Calculated properties

Boltzmann equation in PET-MAD, on a structure that the potential relaxed and DFT didn't run on In5As3P2 (C2), temperature: 300 finished: wave-like tunneling fraction of κ_L at room temperature from the Boltzmann transport equation with a machine learning potential = 0.41 %, 4-phonon scattering normalised by total scattering for heat-transporting modes at room temperature (phonon Boltzmann equation, MLFF) = 19.1 %, phonon mean free path at 50% cumulative lattice thermal conductivity at room temperature (BTE, machine-learning potential) = 812.4 nm, phonon thermal conductivity along a at room temperature from the BTE with MLIP force constants = 30.13 W/(m·K), κ_ph,b (300 K, MLIP + BTE) = 25.19 W/(m·K), c-axis κ_lat at room temperature from Boltzmann transport with a machine-learned force field = 31.07 W/(m·K)